PBEsol predicts that a B atom occupying a C lattice site (B$_{\mathrm{C}}$) (site 5 of 5) in trigonal TaSi$_4$C$_5$ [P3m1] (substitution level 1/20) (remark: doubtful) has a D(E) averaged from about 0.4 eV below to about 0.4 eV above E$_F$ of 0.180 states/eV per atom. r²SCAN gives the neutral Re vacancy (V$_{\mathrm{Re}}$) in cubic rhenium trioxide (32-atom simulation cell) a D(E) averaged from about 0.4 eV below to about 0.4 eV above E$_F$ of 0.365 states/eV per atom. r²SCAN predicts that a W atom occupying a Sc lattice site (W$_{\mathrm{Sc}}$) (site 2 of 5) in trigonal intermetallic ScZr [P3m1] (W doping level: 20%) has a D(E) averaged from about 0.4 eV below to about 0.4 eV above E$_F$ of 1.263 states/eV per atom. PBE+D3(BJ) gives a neutral Au-on-P antisite (Au$_{\mathrm{P}}$) in trigonal Li$_2$AuP (lithium gold phosphide) [P-3m1] (biaxial ε$_∥$ = +1.2%, (0001) plane in the ordered lattice's basis, cell size 72 atoms) a D(E) averaged from about 0.4 eV below to about 0.4 eV above E$_F$ of 0.115 states/eV per atom.